DFT results

Compound & Case & Theory & Result \\
\hline
TiCl4 + C6H5OH → Ti(OC6H5)Cl3 + HCl transition state (gas phase) & singlet path; second reactant: a molecular model of a phenolic hydroxyl; surface modeled: an oxidised carbon mask, or a resist & ωB97X-D3(BJ) & H-Cl distance (forming bond) 1.49 Å; H-Cl Mayer bond order (forming bond) 0.58 \\
reactant complex (RC) for SiCl3(CH2CH2CH3) + SiF(OH)(OSiH3)2 → SiCl2(CH2CH2CH3)(OSiF(OSiH3)2) + HCl (gas phase) & singlet; second reactant: a molecular model of a silanol beside a fluoride; surface modeled: silica & ωB97X-D3(BJ) & H-Cl distance (bond that the reaction forms) 2.64 Å; H-Cl Mayer bond order (bond that the reaction forms) 0.03 \\
first-order saddle point on the gas-phase protolysis pathway from RhCl3 + N2H4 to Rh(NH2NH)Cl2 + HCl & on the singlet potential energy surface & ωB97X-D3(BJ) & H-Cl distance (forming bond) 1.46 Å; H-Cl Mayer bond order (forming bond) 0.66 \\
gas-phase silylation TS for Ti(CH3)Cl3 + SiH4 → Ti(SiH3)(CH3)Cl2 + HCl & on the singlet potential energy surface & ωB97X-D3(BJ) & H-Cl distance (forming bond) 1.39 Å; H-Cl Mayer bond order (forming bond) 0.64 \\